1. bare molybdenum(110) versus amorphous SiO2, OH coverage 4.1 nm⁻², initial uptake of trimethylindium after the inhibitor aniline (100 Pa; a layer with a one-molecule gap in each cell wherever it stays), 10 Pa precursor partial pressure: transition-state theory on rev-vdW-DF2//r2SCAN+rVV10 (no better than guessing on published processes) (remark: this method missed its lab check on sticking probabilities; first steps on ideal surfaces, not a film's selectivity; one patch of a glass that a learned potential made; the slab has a lower form; this approach missed its lab check on selectivity; uptake on Mo(110) may be too high) log10 of the ratio of the uptake rate on Mo(110) to that on SiO2 at 150 °C 0.1, log10 of the ratio of the uptake rate on Mo(110) to that on SiO2 at 250 °C 0.6, log10 of the ratio of the uptake rate on Mo(110) to that on SiO2 at 350 °C 1.2